Simulation summary

Task: estimate the r²SCAN+D3(BJ) result for S1 Sb1 [P3̄m1] ([112̄0]–[0001] shear strain: +0.75%).
Answer: mean distance to the nearest neighbour 2.731 Å, shortest distance from Sb to its first shell of neighbours 2.665 Å and longest distance from Sb to its first shell of neighbours 2.901 Å

Task: estimate the LDA result for ordered Cd₀.₈Mg₀.₂Te [I4̄m2].
Answer: volume 33.5 Å³ per atom

Q: What does r²SCAN give for Pb1 Si6 Sn1 [P4̄2m]?
A: The shear modulus (Hill average) is 48.46 GPa, the Young's modulus (Hill average) is 119.4 GPa, the elastic constant C11 is 121.2 GPa, the elastic constant C12 is 51.44 GPa, the elastic constant C13 is 49.51 GPa and the elastic constant C33 is 125.0 GPa.

Q: What does r²SCAN give for Bi1 In1 O4 [Cmcm] (remark: without LO-TO splitting)?
A: The highest zone-center phonon is 674 cm⁻¹.

Q: What does HSE06 give for CaMnS2O8 [C2/m]?
A: The volume is 13.2 Å³ per atom.

Task: estimate the HSE06 result for Ag3 In3 Se5 Te1 [Cm].
Answer: energy of mixing from AgInSe2 and AgInTe2 in the R-3m structure 5.103 meV/atom and density of states within about 0.4 eV of the Fermi level 0.239 states/eV per atom

Q: What does r²SCAN give for Li1 Rh1 Sb1 Y1 [F4̄3m]?
A: The volume is 18.1 Å³ per atom.

Q: What does HISS give for Ge2 N2 O1 [Cmc2₁] (ε_[010] = +2%, uniaxial)?
A: The calculated band gap is 5.39 eV.

Q: What does GLLB-SC give for CaMg2Sb2 [P-3m1]?
A: The electron effective mass is 0.32 electron masses.

Q: What does PBEsol+DMFT give for Cr1 W1 Zr4 [P4/mmm] (lattice fixed to that of Ta₄WCr)?
A: The largest lasting moment of a d shell in the paramagnet is 0.973 μB, the largest instantaneous moment of a d shell is 2.180 μB and the mass enhancement of the quasiparticles is 1.322.

Task: estimate the TPSS result for Al1 B4 N5 [Imm2] (remark: doubtful).
Answer: electron effective mass 0.39 electron masses

Task: estimate the HSE06 result for Al2 Mg1 O6 Ti1 [R3] (ε_[0001] = -2.4%, uniaxial).
Answer: mean transverse strain 0.477 %

Task: estimate the LDA result for Pb1 S1 Se1 Sn1 [R3m] (+1.6% strain along the [11̄00] axis, no transverse cell relaxation).
Answer: energy relative to the unstrained cell 2.023 meV/atom and uniaxial stress, positive in tension 1.606 GPa

Q: What does HISS give for Al2Pt [I4/mcm] (on the lattice of Al2Cu)?
A: The calculated band gap is 0.00 eV.
Experimentally, unstrained Al2Pt (Fm-3m) has a band gap of 0 eV (a metal, no gap).

Q: What does PBEsol give for MnAu5 [P-62m] (+2.25% shear strain between [0001] and [1-100]) (remark: without LO-TO splitting)?
A: The highest zone-center phonon is 172 cm⁻¹.

Q: What does TM give for scandium monogermanide (ScGe) [Cmcm]?
A: The density of states within about 0.2 eV of the Fermi level is 0.476 states/eV per atom and the mean Fermi velocity is 4.730 10⁵ m/s.

Q: What does HSE06 give for Ag1 In1 La1 Pd1 [R3m] (remark: doubtful: it includes the strain energy of another functional's geometry)?
A: The formation energy is -0.66 eV per atom.

Task: estimate the PBEsol result for α-lithia (ε_[111] = +4.5%, uniaxial).
Answer: hole mass (harmonic mean over directions) 1.382 m_e, energy relative to the unstrained cell 5.767 meV/atom and uniaxial stress, positive in tension 5.402 GPa

Q: What does MACE-MPA-0 (machine-learned potential) give for RuCuZn2 [P4/mmm]?
A: The formation energy is -0.12 eV per atom.

Task: estimate the AM05 result for Al2 N4 Sn1 Zn1 [I4̄].
Answer: calculated smallest direct gap 1.717 eV

Task: estimate the evGW@r²SCAN result for Ga6 In1 P7 [I4̄m2].
Answer: calculated smallest direct gap 2.082 eV

Task: estimate the HSE06 result for ordered Mg₀.₅Cd₀.₂₅Zn₀.₂₅Te [Cm] (ε_[010] = -1.5%, uniaxial).
Answer: calculated smallest direct gap 2.277 eV

Q: What does DD-RSH-CAM give for Ba1 Hf1 Li2 S1 Se3 [Cm]?
A: The calculated band gap is 3.75 eV.

Q: What does r²SCAN+D3(BJ) give for MgVI4 [R-3m] (+3.6% uniaxial strain along [11-20], other dimensions held) (remark: without LO-TO splitting)?
A: The highest zone-center phonon is 274 cm⁻¹.

Q: What does HSE12s give for NbNiSn [F-43m]?
A: The bulk modulus is 163 GPa.

Task: estimate the WC result for F6 Lu1 Rh1 [R3̄] (remark: doubtful).
Answer: hole mass (harmonic mean over directions) 4.367 m_e

Task: estimate the MS0 result for Mo10 Ta1 Ti1 [C2/m].
Answer: calculated band gap 0.00 eV

Task: estimate the PBEsol result for ordered Sn₀.₁Ge₀.₃Si₀.₆ [Imm2].
Answer: formation energy 0.05 eV per atom

Q: What does AM05 give for Ga1 Sc3 Zn2 [P3̄m1]?
A: The formation energy is -0.48 eV per atom.

Task: estimate the HSE06 result for ordered Rb₀.₅Cs₀.₅ZnAs₀.₂₅P₀.₇₅ [Cm].
Answer: highest zone-centre vibration of the computed cell 327.9 cm⁻¹ and energy of mixing from RbCsZn2P2 and RbCsZn2As2 in the P-3m1 structure 2.705 meV/atom

Q: What does r²SCAN give for Be4 Cd1 S2 Se3 [R3m]?
A: The hole mass (harmonic mean over directions) is 0.667 m_e.

Q: What does PBEsol give for Ag2 Cl6 Na1 Sc1 [R3̄]?
A: The bulk modulus is 30 GPa.